Computed values

[GGA-PBEsol] PbZnTe2 (space group R3m), with the lattice vectors of HgZnTe2: average distance from each atom to its closest neighbor = 2.706 Å, average nearest-neighbor distance at the 4-coordinate Pb site = 3.025 Å
[GGA-PBEsol] Li3Pb (space group Fm-3m), on the lattice of Li3Ge (remark: doubtful): average distance from each atom to its closest neighbor = 2.667 Å, average nearest-neighbor distance at the 8-coordinate Pb site = 2.667 Å